Simulation summary

DFT-HSE06 predicts that the (100) surface of Ta8Pd [I4/mmm] (14.4 Å film) has an E_vac − EF of 3.8 eV. OFR2 gives ThRuSi3 [#107] a theoretical VBM–CBM gap of 0.0 eV.